{"compound": "Bi₁₀Mo₃O₂₄", "space_group": "No. 5", "method": "r²SCAN", "upper-bound estimate of the polarization reversal barrier Eb [meV/atom]": 68.8, "upper bound on the polar well depth [meV/atom]": 68.8, "energy difference ΔE (non-polar reference minus polar structure) [meV/atom]": 68.8}
{"compound": "Ag₅Mg₃F₁₂", "space_group": "No. 189", "method": "r²SCAN", "Ag RMS displacement per axis at 0 K [angstrom]": 0.050, "Mg RMS displacement per axis at 0 K [angstrom]": 0.053, "F RMS displacement per axis at 0 K [angstrom]": 0.066}
{"compound": "InP₂S₆", "space_group": "No. 146", "system": "temperature: 300 K", "method": "r²SCAN+rVV10", "median mean free path of heat carriers [nm]": 41, "median speed of heat-carrying phonons [km s⁻¹]": 2.3, "κ-weighted median phonon relaxation time [ps]": 16}
{"compound": "Hf₆Zn₆O", "space_group": "No. 227", "method": "r²SCAN", "enthalpy of formation [eV atom⁻¹]": -0.68}